Calculated properties

Formula	Space group	System	Method	Result
CrS2	R3m	T = 300 K	r²SCAN+rVV10	100 × F_cubic/F_harmonic at classical thermal displacements 15; four-phonon percentage of the total scattering rate of heat-carrying phonons 3; percentage of κ_lat carried by phonon coherences 0.00
Ag2Cu2O3	I4_1/amd	T = 600 K	DFT (r2SCAN)	100 × F_cubic/F_harmonic at classical thermal displacements 29; four-phonon percentage of the total scattering rate of heat-carrying phonons 23; percentage of κ_lat carried by phonon coherences 18
Co7NiSi16	Fm-3m	at 300 K	DFT (r2SCAN)	100 × F_cubic/F_harmonic at classical thermal displacements 16; four-phonon percentage of the total scattering rate of heat-carrying phonons 4
K2Mo2O7	P-1	T = 300 K	DFT (r2SCAN)	100 × F_cubic/F_harmonic at classical thermal displacements 15; four-phonon percentage of the total scattering rate of heat-carrying phonons 22; percentage of κ_lat carried by phonon coherences 38
Ga4GeSb2Se	I-42m	T = 600 K	r²SCAN+rVV10	100 × F_cubic/F_harmonic at classical thermal displacements 25; four-phonon percentage of the total scattering rate of heat-carrying phonons 19; percentage of κ_lat carried by phonon coherences 3
AgCoF6	P-1	T = 300 K	r²SCAN+U+rVV10	100 × F_cubic/F_harmonic at classical thermal displacements 20; four-phonon percentage of the total scattering rate of heat-carrying phonons 14; percentage of κ_lat carried by phonon coherences 8
Ca2(CN2)F2	P-3m1	T = 600 K	DFT (r2SCAN)	100 × F_cubic/F_harmonic at classical thermal displacements 24; four-phonon percentage of the total scattering rate of heat-carrying phonons 34; percentage of κ_lat carried by phonon coherences 16
Ba5CaTe6	C2/m	T = 600 K	r²SCAN+rVV10	100 × F_cubic/F_harmonic at classical thermal displacements 29; four-phonon percentage of the total scattering rate of heat-carrying phonons 17; percentage of κ_lat carried by phonon coherences 16
Nd4Cu2O7	C2/m	T = 300 K	DFT (r2SCAN)	100 × F_cubic/F_harmonic at classical thermal displacements 18; four-phonon percentage of the total scattering rate of heat-carrying phonons 18; percentage of κ_lat carried by phonon coherences 15
RbCuMnTe2	I-4m2	T = 300 K	r²SCAN+rVV10	100 × F_cubic/F_harmonic at classical thermal displacements 26; four-phonon percentage of the total scattering rate of heat-carrying phonons 21; percentage of κ_lat carried by phonon coherences 6
NaMnSb	P4/nmm	T = 300 K	DFT (r2SCAN)	100 × F_cubic/F_harmonic at classical thermal displacements 22; four-phonon percentage of the total scattering rate of heat-carrying phonons 10; percentage of κ_lat carried by phonon coherences 2
Ruddlesden–Popper Li2SrTa2O7	Cmcm	T = 300 K	DFT (r2SCAN)	100 × F_cubic/F_harmonic at classical thermal displacements 15; four-phonon percentage of the total scattering rate of heat-carrying phonons 13; percentage of κ_lat carried by phonon coherences 19
Ca3Mn2Ge3O12	I4_1/a	T = 300 K	r²SCAN+U	100 × F_cubic/F_harmonic at classical thermal displacements 16; four-phonon percentage of the total scattering rate of heat-carrying phonons 4; percentage of κ_lat carried by phonon coherences 30
CsDyS2	R-3m	T = 600 K	r²SCAN+rVV10	100 × F_cubic/F_harmonic at classical thermal displacements 29; four-phonon percentage of the total scattering rate of heat-carrying phonons 21; percentage of κ_lat carried by phonon coherences 5
AgBiO2	P2_1/m	T = 600 K	r²SCAN+rVV10	100 × F_cubic/F_harmonic at classical thermal displacements 26; four-phonon percentage of the total scattering rate of heat-carrying phonons 17; percentage of κ_lat carried by phonon coherences 14
CoTiTeO6	P-31c	T = 300 K	r²SCAN+U	100 × F_cubic/F_harmonic at classical thermal displacements 13; four-phonon percentage of the total scattering rate of heat-carrying phonons 6; percentage of κ_lat carried by phonon coherences 5
orthorhombic YCrO3	-	T = 600 K	r²SCAN+U	100 × F_cubic/F_harmonic at classical thermal displacements 19; four-phonon percentage of the total scattering rate of heat-carrying phonons 10; percentage of κ_lat carried by phonon coherences 12
B8O	Cm	T = 300 K	DFT (r2SCAN)	100 × F_cubic/F_harmonic at classical thermal displacements 11; four-phonon percentage of the total scattering rate of heat-carrying phonons 1; percentage of κ_lat carried by phonon coherences 0.00
KV5S8	Cm	at 600 K	DFT (r2SCAN)	100 × F_cubic/F_harmonic at classical thermal displacements 24; four-phonon percentage of the total scattering rate of heat-carrying phonons 18; percentage of κ_lat carried by phonon coherences 14
NaLiS	P4/nmm	T = 600 K	DFT (r2SCAN)	100 × F_cubic/F_harmonic at classical thermal displacements 29; four-phonon percentage of the total scattering rate of heat-carrying phonons 28; percentage of κ_lat carried by phonon coherences 15
BaEu2PtO5	P-4b2	T = 300 K	DFT (r2SCAN)	100 × F_cubic/F_harmonic at classical thermal displacements 17; four-phonon percentage of the total scattering rate of heat-carrying phonons 11; percentage of κ_lat carried by phonon coherences 21
Ca3Ta2O8	Cmce	T = 600 K	DFT (r2SCAN)	100 × F_cubic/F_harmonic at classical thermal displacements 22; four-phonon percentage of the total scattering rate of heat-carrying phonons 9; percentage of κ_lat carried by phonon coherences 23
ferrite (Fe)	-	T = 300 K	DFT (r2SCAN)	100 × F_cubic/F_harmonic at classical thermal displacements 12; four-phonon percentage of the total scattering rate of heat-carrying phonons 18; percentage of κ_lat carried by phonon coherences 0.00
La2ZnNiO6	R-3	T = 300 K	r²SCAN+U	100 × F_cubic/F_harmonic at classical thermal displacements 15; four-phonon percentage of the total scattering rate of heat-carrying phonons 16; percentage of κ_lat carried by phonon coherences 17
MgGa2Te4	R-3m	T = 600 K	r²SCAN+rVV10	100 × F_cubic/F_harmonic at classical thermal displacements 29; four-phonon percentage of the total scattering rate of heat-carrying phonons 25; percentage of κ_lat carried by phonon coherences 4
K2SiP2	Ibam	T = 600 K	r²SCAN+rVV10	100 × F_cubic/F_harmonic at classical thermal displacements 28; four-phonon percentage of the total scattering rate of heat-carrying phonons 18; percentage of κ_lat carried by phonon coherences 13
SrRuO3	C2/m	T = 600 K	DFT (r2SCAN)	100 × F_cubic/F_harmonic at classical thermal displacements 20; four-phonon percentage of the total scattering rate of heat-carrying phonons 9; percentage of κ_lat carried by phonon coherences 7
ZnP2S6	C2/c	T = 600 K	DFT (r2SCAN)	100 × F_cubic/F_harmonic at classical thermal displacements 23; four-phonon percentage of the total scattering rate of heat-carrying phonons 21; percentage of κ_lat carried by phonon coherences 17
SrTiGeO5	P2_1/c	T = 600 K	DFT (r2SCAN)	100 × F_cubic/F_harmonic at classical thermal displacements 22; four-phonon percentage of the total scattering rate of heat-carrying phonons 14; percentage of κ_lat carried by phonon coherences 38
ordered Ge0.5Si0.5	Pmma	T = 600 K	DFT (r2SCAN)	100 × F_cubic/F_harmonic at classical thermal displacements 20; four-phonon percentage of the total scattering rate of heat-carrying phonons 13; percentage of κ_lat carried by phonon coherences 0.00
Ga2O(PO4)	P-1	T = 600 K	DFT (r2SCAN)	100 × F_cubic/F_harmonic at classical thermal displacements 18; four-phonon percentage of the total scattering rate of heat-carrying phonons 29; percentage of κ_lat carried by phonon coherences 39
GeS	P6_3mc	T = 600 K	r²SCAN+rVV10	100 × F_cubic/F_harmonic at classical thermal displacements 22; four-phonon percentage of the total scattering rate of heat-carrying phonons 16; percentage of κ_lat carried by phonon coherences 6